Compound; Symmetry; System; Functional; Remark; Result
InGaZnO4 (R3m) with Zr on 25% of the In sites (3.1×10²¹ cm⁻³); -; crystal with Ga and Zn in separate layers, periodic array of neutral dopants, at the undoped r2SCAN lattice, no spin-orbit coupling; HSE06 on r2SCAN geometries; this method missed its lab check; "optical effective mass along the c axis (undoped host, rigid bands, same electron concentration) 1.05 m_e; conductivity effective mass perpendicular to c (pristine host, rigid-band model, same electron density) 0.532 m_e"
Ir; Fm-3m; Ir-site Sn impurity at the edge dislocation (b = 1/2⟨110⟩), dislocation with b = 1/2⟨110⟩ lying along ⟨112⟩ in the (111) slip plane, defect–image distance 9.4 Å along the line; RPBE on PBEsol geometries; the same calculation in r2SCAN missed its lab check in other metals; defect–dislocation binding energy, positive for attraction 1.35 eV
gaseous tetramethoxohafnium (Hf(OMe)4); -; "C atom (bonded to 3 H and O; one of 4 alike), molecule in isolation"; HSE06 ΔSCF on r2SCAN+rVV10 geometries; its lab check passed, but lacked some of these elements; "binding energy E_b of the carbon 1s level with respect to the vacuum level on a scale anchored to one measured peak 292.01 eV; C 1s binding energy shift relative to C bonded to 4 H in gas-phase CH4 1.17 eV"
thermal atomic layer deposition of Ru on Ru(10-15) from RuO4 and N2H4, with RuO4 dosed first; -; doses: 10 Pa for 2 s then 100 Pa for 10 s, with 5 s purges; a mean-field microkinetic model on RPBE//rev-vdW-DF2 (worse than guessing on published processes); "this model missed its lab check; every site acts as a step edge in the model; near this end, etching may be this functional's error"; upper bound of the ALD temperature window, 50–400 °C scan 275 °C
antiparallel BL SnSe2 in the AbC AcB → AbC BaC sliding transition; -; stacking written from the bottom layer up, anion sites capitalized; r2SCAN+rVV10; not checked against measurements; "shear domain-wall energy per unit length in the FK model 0.749 eV/nm; tensile DW energy (FK model) 1.218 eV/nm; width of a tensile stacking boundary according to the Frenkel-Kontorova model 5.86 nm"
free-standing (100) slab of polar orthorhombic (Pca21) HfO2 with 8 cation layers; -; polar axis along c, 2 H2O adsorbed on each surface per 25 Å² cell; r2SCAN on r2SCAN+rVV10 geometries; "not checked against measurements; sensitive to the arrangement of H"; absolute value of the vacuum-level discontinuity across the film 0.01 eV
amorphous SiO2 with 4.1 OH per 100 Å² of surface; -; "reaction O-H* + MoCl5 → O-MoCl4* + HCl at a full inhibitor layer of tris(dimethylamino)(methyl)silane (bound by SiMe(NMe2)3 + H* → SiC5H15N2* + C2H7N; 1.4 per nm²), 1.45 nm² periodic slab model"; optB88-vdW//r2SCAN+rVV10; "not checked against measurements; from a constrained structure, not a true saddle; one patch of a glass that a learned potential made; the adsorbed precursor is ionized, so this holds only at about one per cell; the slab has a lower form"; E_a from the adsorbed state 0.67 eV
amorphous Al2O3 with 7.2 OH per 100 Å² of surface; -; "MoOCl4 adsorbed on a full inhibitor layer of ethanol (bound by EtOH + OH* → C2H5O* + H2O; 5.4 per nm²), less one molecule per cell,, 1.11 nm² periodic slab model"; transition-state theory on optB88-vdW//r2SCAN+rVV10; "not checked against measurements; one patch of a glass that a learned potential made; the slab has a lower form; with estimated vibrations"; "Arrhenius activation energy of molecular desorption at 400 °C 1.02 eV; log10 of the molecular desorption rate constant in s⁻¹ at 250 °C 7.6; log10 of the molecular desorption rate constant in s⁻¹ at 400 °C 9.9; log10 of the molecular desorption rate constant in s⁻¹ at 550 °C 11.2"
second transition state in the aqueous oxidation of the Si-H bond of Si(NH2)3-H (a cluster model of hydrogen-rich nitride or polysilazane) by H2O2; -; "3 further explicit waters, etchant at 1 mol/L, multistep oxidation; at this point: H transfer"; ωB97M-V/SMD//B3LYP-D4; -; "Si–H(leaving group) Wiberg bond index 0.82; central Si atomic charge (IAO) 1.50 e; IAO partial charge of the leaving hydrogen atom -0.24 e"
removal of one chlorine atom from an isolated WOCl4(C2H4) molecule to leave WOCl3(C2H4); -; -; r2SCAN-D4//ωB97X-D3(BJ); not checked against measurements; dissociation energy at 0 K 2.91 eV
alpha-Ga2O3; R-3c; nickel at the gallium position; r2SCAN with HSE06 band edges; "less sure for a partly filled d or f shell; the host's gap may be too narrow; this method missed its lab check"; "(1+/0) level relative to the valence band maximum 1.97 eV; (1+/0) level's depth below the conduction band minimum 2.67 eV; (0/1−) level relative to the valence band maximum 2.32 eV; (0/1−) level's depth below the conduction band minimum 2.32 eV"
InGaZnO4 in a low-density amorphous state at 5.24 g/cm³; -; "O atom (bonded to 1 In, 1 Ga and 1 Zn; 3.55 Å from the defect) at interstitial H (charge -1; as a hydroxyl; nearest metals Zn at 2.4 Å, In at 2.6 Å, In at 3.0 Å, Ga at 3.2 Å and Ga at 3.2 Å)"; r2SCAN; "not checked against measurements; a learned potential made the glass; metals trap two of the electrons, and in HSE06 such forms are almost never as stable as charge +1; includes a lasting rearrangement of the glass; without the cell's charged background, about 0.2 eV higher per unit of positive charge; with the core hole its sign may differ"; "ΔE_B(O 1s, initial state) with respect to the pristine-film O average 0.10 eV; initial-state ΔBE(O 1s) vs. the same atom without the defect 0.04 eV"
gas-phase silyl group transfer between Pt(CH3)2(CO)2 and SiH4 producing Pt(SiH3)(CH3)(CO)2 and CH4; -; -; transition-state theory with Eckart tunneling on PBE0-D3(BJ)//ωB97X-D3(BJ); not checked against measurements; "base-10 logarithm of the limiting high-pressure rate constant k_∞ in cm³ molecule⁻¹ s⁻¹ at 100 °C -25.6; base-10 logarithm of the limiting high-pressure rate constant k_∞ in cm³ molecule⁻¹ s⁻¹ at 200 °C -23.1; base-10 logarithm of the limiting high-pressure rate constant k_∞ in cm³ molecule⁻¹ s⁻¹ at 300 °C -21.4; base-10 logarithm of the limiting high-pressure rate constant k_∞ in cm³ molecule⁻¹ s⁻¹ at 400 °C -20.2"
Hf(NH2)(HI)I3 adsorbate on the Hf/N-terminated HfN(100) facet; -; -; optB88-vdW//rev-vdW-DF2; "the same calculation in rev-vdW-DF2 missed its lab check; the program warned about an electronic state"; E_f (vs. Hf(s), HI(g), NH3(g), H2(g)) -9.92 eV
the gas-phase dissociation Co(NMe2) → Co + NMe2; -; -; B2GP-PLYP-D3(BJ)//ωB97X-D3(BJ); "not checked against measurements; a ground state's spin is unsure"; dissociation energy at 0 K 1.84 eV
Zr(NEtMe)4 adsorbed on Si(100)-(2×1), with one Cl on each dimer atom; -; molecular adsorbate, areal density 0.42 nm⁻²; RPBE-D3//r2SCAN+rVV10; "not checked against measurements; the gap nearly closes, so it's sensitive to the cell and method"; E_ad (negative values indicate attraction to the surface) -0.60 eV
the aqueous oxidation of the Si-H bond of SiH(SiH3)2-H (a cluster model of silicon) by HO2⁻; -; 1 further explicit water, etchant at 1 mol/L, multistep oxidation; ωB97M-V/C-PCM//B3LYP-D4; "this method missed its lab check; in ωB97M-V/SMD it lies below a neighboring minimum, so is no barrier from that side; with so few waters the separated reactants lie too high, so the etchant seems too reactive"; ΔG of TS1 for Si-O bond formation at 25 °C with respect to the separate reactants 11.0 kJ mol⁻¹
amorphous oxide of In and Ga in the atomic ratio 1:1; -; "In atom (neighbours O at 2.06, 2.07, 2.10 and 2.12 Å; nearest metal Ga at 3.18 Å; 2.13 Å from the defect) at an O vacancy (charge +1; the missing O was bonded to 2 In and 1 Ga; nearest metals Ga at 2.0 Å, In at 2.1 Å, In at 2.2 Å, Ga at 3.7 Å and In at 3.7 Å)"; LAK on r2SCAN geometries; "a learned potential made the glass; this form is never the stable one in HSE06"; "integrated s spin density within the atom's PAW sphere 0.029 electrons; l = 1 projected spin population in the atom's PAW augmentation sphere 0.018 electrons; on-site d spin population (PAW sphere) 0.009 electrons"
initially bare Ge(100), with buckled dimers (p(2×2)), after adsorbing 6.3 Br per nm²; -; 1.28 nm² cell; r2SCAN+rVV10; from a provisional projection; "ICOHP(Br-Ge), mean for added Br bonded to 1 Ge -6.00 eV; average covalent bond order ICOBI between Br and Ge for newly added Br bonded to 1 Ge 0.95"
free-standing (101) slab of polar orthorhombic (Pca21) ZrO2 with 5 cation layers; -; polar along c, both faces bare and identified by their as-cleaved polarity; r2SCAN on r2SCAN+rVV10 geometries; "not checked against measurements; the film left that phase as it relaxed, and what it became depends on the search"; "surface excess energy per unit area relative to the parent crystal, averaged over both sides 1.709 J/m²; energy difference E − E_m (m: bulk monoclinic P21/c phase) 840.9 meV per cation; E_vac at the face with positive polarisation charge referenced to E_vac at the face with negative polarisation charge 0.00 eV"
reactant complex of the gas-phase oxidative addition MoCp2 + Si2H6 → Mo(SiH3)2Cp2; -; triplet state; r2SCAN-D4//ωB97X-D3(BJ); not checked against measurements; ΔH_298 with respect to the isolated reactants -11.3 kJ mol⁻¹
H interstitial in amorphous In-Ga-O (In:Ga = 3:1); -; N = 180 atoms, sample 3, E_F − E_CBM = 0, with respect to ½H2; HSE06 (relaxed in HSE06); "a learned potential made the glass; the activation energy is too high, to judge by measurements"; combined formation (lowest) and long-range migration energy, E_f + E_b, in the +1 charge state -0.06 eV
the gas-phase dissociation (SiMeCl2)2⁺ → CH3SiCl2SiCl2CH2 + H⁺; -; parent molecule: 1,1,2,2-tetrachloro-1,2-dimethyldisilane; ωB97M-V//ωB97X-D3(BJ); not checked against measurements; E_diss at 0 K 8.72 eV
SiMe3(OMe) adsorbed on Si0.5Ge0.5(100)-(2×1), with one H on each dimer atom; -; molecular adsorbate, areal density 0.82 nm⁻²; r2SCAN+rVV10; one random arrangement of the alloy; minimum nonbonded O(ads)···Ge(surf) distance 3.45 angstrom
aqueous conversion of [Zn(NH3)3(H2O)3]²⁺ (distorted octahedral, singlet) to [Zn(NH3)3(H2O)2]²⁺ (trigonal bipyramidal, singlet); -; any H2O consumed or released counted as liquid water; r2SCAN-D4/SMD//B3LYP-D4 with no outer waters; not checked against measurements; standard-state Gibbs free energy change (25 °C) -12.2 kJ mol⁻¹
beta-Si3N4; P63/m; phosphorus at the nitrogen position, nitrogen site having 3 silicon neighbours, mean distance 1.74 Å, excess of spin-up over spin-down worth 1 μB at charge -1 and 0 μB at charge -2, charge -2 relaxed to a metastable form; HSE06; "one charge is never the lowest (negative U); such values missed their lab check"; photoluminescence linewidth at 0 K for recombination of a valence-band hole with the defect in charge state -2 0.75 eV
amorphous oxide with a metal composition of In:Ga:Zn = 3:1:1; -; "In atom (neighbours O at 2.11, 2.12, 2.17, 2.18 and 2.22 Å; nearest metal Ga at 3.00 Å; 2.24 Å from the defect) at an O vacancy (charge +1; the missing O was bonded to 4 In; nearest metals In at 2.1 Å, In at 2.2 Å, In at 2.6 Å, In at 2.6 Å and In at 3.7 Å)"; LAK on r2SCAN geometries; "not checked against measurements; a learned potential made the glass; the structure isn't a minimum in HSE06; it may ionize in a larger cell; the isotropic part lacks core polarization; this form is never the stable one in HSE06"; "A_iso(¹¹⁵In) 748 MHz; ¹¹⁵In A-tensor principal value (smallest by absolute value) 721 MHz; A_mid(¹¹⁵In) (hyperfine principal value of intermediate magnitude) 722 MHz; ¹¹⁵In hyperfine interaction along the principal axis of strongest coupling 801 MHz"
SiO2 over Si3N4 (model #2); -; "N dangling bond (backed by two Si) (charge +1; 1.1 Å into the amorphous Si3N4 from the interface; nearest its centre are N at 0.0 Å, N at 1.7 Å and Si at 1.7 Å) in a stack"; PBEsol on HSE06 geometries; "atoms' shifts narrowly missed their lab check; one small model of the interface"; initial-state shift in the 2p binding energy of one silicon atom caused by the defect centered 4.2 Å away 0.26 eV
wurtzite GaN alloyed with Ca and Hf at 16.7% and 16.7% of the cation sites, respectively; -; (0001) film, in-plane biaxial strain +2%, a single quasi-random Ga32Ca8Hf8N48 configuration; r2SCAN+rVV10; not checked against measurements; "basal-plane static dielectric constant at fixed strain 11.60; low-frequency dielectric constant for E ∥ c, clamped cell 14.41"
atomic N adsorbed on Cu(111); -; -; rev-vdW-DF2; -; nearest surface Cu distance from adsorbate N 1.83 angstrom
the gas-phase reaction PtF3 → PtF2 + F; -; -; ωB97M-V//PBE0-D3(BJ); "not checked against measurements; spin-orbit coupling is treated only roughly"; reaction enthalpy at 298 K 222.3 kJ mol⁻¹
the reaction CH3N* → CH3* + N* on Si-terminated ZrSi2(021) (axes c < a < b); -; -; rev-vdW-DF2; not checked against measurements; Δ_rE for separately adsorbed species -0.60 eV